Calculated properties

Q: What does r²SCAN give for InNbO6Ra2 in Fm-3m?
A: The cell volume per atom is 14.8 A^3/atom.

Q: What does HSE06 give for half-Heusler MgNiSb?
A: The cell volume per atom is 18.2 A^3/atom.

Q: What does HSE06 give for CuS7SiY3 in P6_3?
A: The cell volume per atom is 20.0 A^3/atom.

Task: estimate the r²SCAN result for Lu6O21Rh8 in C2/c.
Answer: cell volume per atom 11.1 A^3/atom

Q: What does r²SCAN+U give for SrMoO3 in C2/m?
A: The cell volume per atom is 12.8 A^3/atom.

Task: estimate the r²SCAN result for WSiP3 in P-3m1.
Answer: cell volume per atom 18.4 A^3/atom

Q: What does r²SCAN give for GaIn4O10P in P-1?
A: The cell volume per atom is 12.8 A^3/atom.

Q: What does r²SCAN+rVV10 give for As4In2MgSn in I-42m?
A: The cell volume per atom is 27.7 A^3/atom.

Task: estimate the HSE06 result for Ge5O14Tl8 in R-3c.
Answer: cell volume per atom 20.4 A^3/atom

Task: estimate the r²SCAN+rVV10 result for K2S3SbSe2V in P2_1/m.
Answer: cell volume per atom 29.0 A^3/atom

Q: What does HSE06 give for Sn13O24(SO4)2 in Cmmm?
A: The cell volume per atom is 12.3 A^3/atom.

Q: What does r²SCAN give for Ba3Ni17Ga10 in P-3m1?
A: The cell volume per atom is 15.2 A^3/atom.